Computed values

orthorhombic IrIn$_{2}$ [Fddd], biaxial ε$_{∥}$ = -3%, (001) plane
functional: r2SCAN
volume: 19.3 Å³/atom

triclinic GaAlSTeSe [P1], P1-ordered, unlike-pair fraction 71%
functional: HSE06
volume: 26.9 Å³/atom

tetragonal Ti$_{2}$WGe$_{2}$ [P4/mbm]
functional: PBEsol
volume: 15.2 Å³/atom

tetragonal NbVF$_{6}$ [I4/mmm]
functional: MACE-MPA-0 (machine-learned potential)
volume: 17.0 Å³/atom